Simulation summary

crystal  system  functional  result
Al-terminated RuAl(100) with one Ru atom 1.3 Å below the surface replaced by In  -  rev-vdW-DF2  height of In above the clean surface's top atoms -1.33 Å; displacement of In from the lattice site 0.08 Å; distance from In to the nearest Al 2.75 Å; distance from In to the nearest Ru 2.88 Å; Bader charge of In -0.31 e; largest displacement of a host atom 0.33 Å
In_Rh in the first atomic plane of stepped Rh(211)  -  rev-vdW-DF2  height of In above the clean surface's top atoms 0.35 Å; displacement of In from the lattice site 0.37 Å; distance from In to the nearest Rh 2.78 Å; Bader charge of In 0.50 e; largest displacement of a host atom 0.07 Å
Ni-terminated δ-Ni₂Si(100) with In substituted for one Ni atom 0.7 Å below the surface  axis convention b < a < c, In relaxes away from the substitutional site  rev-vdW-DF2  height of In above the clean surface's top atoms 0.89 Å; displacement of In from the lattice site 1.57 Å; distance from In to the nearest Ni 2.66 Å; distance from In to the nearest Si 2.70 Å; Bader charge of In 0.37 e; largest displacement of a host atom 0.23 Å